Calculated properties

With HSE06, we obtain for the Al₃InP₂Sb₂ (112̄0) surface (space group P3m1, trigonal) (6.3 Å film) a mean distance to the closest neighbouring atom of 2.478 Å, a film thickness measured between the outermost atomic centers of 4.882 Å and a shortest interatomic contact of 2.308 Å.

With r²SCAN, we obtain for the InNi₂Mg (101̄0) surface (space group P6₃/mmc, hexagonal) (3.7 Å film) a mean distance to the closest neighbouring atom of 2.428 Å, a film thickness measured between the outermost atomic centers of 2.757 Å and a shortest interatomic contact of 2.321 Å.

With HSE06, we obtain for the ZnMg₂Te₃ (010) surface (space group Cc, monoclinic) (20.1 Å film) a mean distance to the closest neighbouring atom of 2.689 Å, a film thickness measured between the outermost atomic centers of 18.47 Å and a shortest interatomic contact of 2.591 Å.

Calculations on the Ir₄Ti₄Zr₅ (110) surface (space group I4/m, tetragonal) (7.5 Å film) with r²SCAN yield a mean distance to the closest neighbouring atom of 2.619 Å, a film thickness measured between the outermost atomic centers of 6.732 Å and a shortest interatomic contact of 2.524 Å.